Computed values

Formula  Case  Theory  ZPE(TS) − ZPE(separated reactants) [eV]
OH/H-terminated Si(100)-(2×1) (one of each per dimer, all OH on the same side of the dimer row)  reaction O-H* + RuCp2 → O-Ru(C5H5)* + CpH (RuCp2 = bis(cyclopentadienyl)ruthenium), in-plane cell area 1.18 nm²  r2SCAN+rVV10  -0.11